Calculated properties

[N12] Hf2NiS4 (Cm): atomic volume = 18.1 Å^3/atom
[DFT (LDA)] B19 CdAu (Pmma), on the lattice of ZrAu: DOS within ~0.2 eV of E_F = 0.309 states/eV per atom, mean Fermi speed = 11.74 10⁵ m/s